Computed values

| crystal | space group | theory | result |
|---|---|---|---|
| triclinic C14H20O3 | P-1, No. 2 | r²SCAN+rVV10 shifted to the HSE06 gap | refractive index in the long-wavelength limit 1.62; electronic contribution to the dielectric constant 2.62; index of refraction at 589 nm 1.64; birefringence Δn at long wavelengths 0.106; optical birefringence at 589 nm 0.116; Abbe number 55 |
| orthorhombic MgScHfS4 | Imma, No. 74 | DFT (r2SCAN) | color coordinate L* 45; a* -2; colour coordinate b* -11; chroma C* 11 |
| tetragonal Sc4Ni3Al16 | P4/mmm, No. 123 | DFT (r2SCAN) | color coordinate L* 80; a* -3; colour coordinate b* 0.00; chroma C* 3 |
| monoclinic Sc2Br3Cl | C2/m, No. 12 | r²SCAN+rVV10 | ΔH_f -1.89 eV/atom |
| monoclinic Hf4Zn2Al5 | P2/m, No. 10 | DFT (r2SCAN) | orbital-resolved DOS at E_F for Hf 5d (eV⁻¹ per Hf atom) 0.77; orbital-resolved DOS at E_F for Zn 3d (eV⁻¹ per Zn atom) 0.021; orbital-resolved DOS at E_F for Al 3p (eV⁻¹ per Al atom) 0.18 |
| monoclinic CaRh2Bi2 | P21/m, No. 11 | DFT (r2SCAN) | ε″ (interband, 0.5 eV) 69; ε″ (interband, 0.75 eV) 51; ε″ (interband, 1 eV) 34; ε″ (interband, 1.25 eV) 24; ε″ (interband, 1.5 eV) 18; ε″ (interband, 2 eV) 13 |
| monoclinic C22H17N | C2, No. 5 | r²SCAN+rVV10 | bulk modulus B 12 GPa |
| hexagonal Hf6GaAs2 | P-62m, No. 189 | DFT (r2SCAN) | per-atom electron population of the occupied Hf(5d) states 3.1; occupied Hf 5d band centre relative to E_F -2.07 eV; per-atom electron population of the occupied Ga(4s) states 1.0; occupied Ga 4s band centre relative to E_F -7.31 eV; per-atom electron population of the occupied Ga(4p) states 2.5; occupied Ga 4p band centre relative to E_F -2.70 eV |
| orthorhombic Mn2PuO6 | Pnnm, No. 58 | r²SCAN+U | volume 12.3 Å³/atom |
| MnNiAu | Imm2 | DFT (r2SCAN) | ω_p 3.67 eV; √⟨v_F²⟩ 4.76 ×10⁵ m/s; product of electrical resistivity ρ and carrier mean free path λ 18.7 ×10⁻¹⁶ Ω m²; minimum plasma frequency 2.30 eV; largest intraband plasma frequency 4.40 eV; ρλ product along the best axis 14.2 ×10⁻¹⁶ Ω m² |
| triclinic Nd4PdO7 | P-1, No. 2 | DFT (r2SCAN) | mean Nd Bader volume 16.5 Å^3; mean Pd Bader volume 17.3 Å^3; mean O Bader volume 13.9 Å^3 |
| ZrTiNb14 | Cmmm | DFT (r2SCAN) | per-atom electron population of the occupied Zr(4d) states 3.1; occupied Zr 4d band centre relative to E_F -1.56 eV; per-atom electron population of the occupied Ti(3d) states 2.7; occupied Ti 3d band centre relative to E_F -1.18 eV; per-atom electron population of the occupied Nb(4d) states 4.3; occupied Nb 4d band centre relative to E_F -1.63 eV |
| tetragonal BaNi4In6 | I-42m, No. 121 | DFT (r2SCAN) | avg. Im ε_inter for λ from 800 to 2500 nm 32 |
| trigonal KAgIrF6 | P312, No. 149 | hybrid DFT (HSE06) | calculated minimum direct band gap 2.12 eV |
| orthorhombic Ba2BiAlTe5 | Cmc21, No. 36 | r²SCAN+rVV10 | hole effective mass along the a axis 0.71 m_e; hole effective mass along the c axis 0.77 m_e; effective mass of holes in the b direction 2.3 m_e |
| Y6CoSe5 | C2/m | hybrid DFT (HSE06) | calculated energy band gap 0.00 eV |